| Crystal | Space group | Case | Functional | Volume per atom [Å3/atom] |
|---|---|---|---|---|
| Hf4ZrTiS2Se10 | P1 | +1% biaxial strain in the (001) plane | rev-vdW-DF2 | 24.3 |